DFT results

one Na atom on free-standing monolayer 1H-MoS2 with Nb in place of one Mo, at the transition state for passing through by r2SCAN+rVV10 → shortest Na-S distance 2.46 Å, deformation energy of the sheet 3.20 eV